Calculated properties

When a sheet of BiSbSe3 (-1% biaxial strain in its plane) is calculated with DFT-LDA (remark: doubtful), the ionization potential is 5.61 eV.

When alpha-V2O5 [Pmmn] is calculated with PET-OMAD-S+D3(BJ) (machine-learned potential), the shear modulus (Hill average) is 38.09 GPa and the Young's modulus (Hill average) is 98.80 GPa.